Computed values

Compound  Space group  Case  Method  Remark  Result  measured
La2NiZn  Amm2  -  DFT (r2SCAN)  -  a-axis length 4.563 Å; unit-cell parameter b 3.920 Å; c-axis length 11.43 Å; ρ 6.526 g/cm3; average nearest-neighbor distance 2.786 Å; minimum first-shell distance around Ni 2.632 Å  -
Nb2Pt  P4/nmm  -  hybrid DFT (HSE06)  -  bulk modulus B0 215 GPa  -
TaTiMo2  C2/m  -  DFT (PBEsol)  -  volume 15.9 Å^3/atom  -
Al2Te3  Cc  at 1 GPa  hybrid DFT (HSE06)  -  theoretical band-gap energy 2.15 eV  Al2Te3 (phase not stated) at ambient pressure: band gap 2.4 eV
NiLa3O  Pm-3m  -  DFT (r2SCAN)  -  E_form -1.08 eV per atom  -
Mo2ReSSe5  Cm  -0.8% biaxial strain in the (001) plane  mBEEF  -  theoretical band-gap energy 0.00 eV  -
ScTi2PdN  I4/mcm  -  rSCAN  -  volume 14.5 Å^3/atom  -
Ti3Ga  Pm-3n  -  MS2  doubtful: it includes the strain energy of another functional's geometry  E_form -0.32 eV per atom  -
Li3F2Cl  P-3m1  -  DFT (PBEsol)  -  bulk modulus B0 54 GPa  -
Cd2Zn3S2Se3  Imm2  +1.5% biaxial strain in the (001) plane  DFT (r2SCAN)  without LO-TO splitting  highest Γ-point phonon frequency 293 cm^-1  -
SrCaAl2Si2O8F2  C2  -  hybrid DFT (HSE06)  -  theoretical band-gap energy 7.16 eV  -
In2GaAl2N5  R3m  +2% uniaxial strain along [1-100]  DFT (r2SCAN)  -  volume 12.7 Å^3/atom  -